r2SCAN run on O4 Ti1 Zr1 in #26, neutral interstitial Ti (Ti_i), 24-atom cell finished: net spin magnetisation per cell = 2 μB, largest local magnetic moment (spin contribution) = 0.688 μB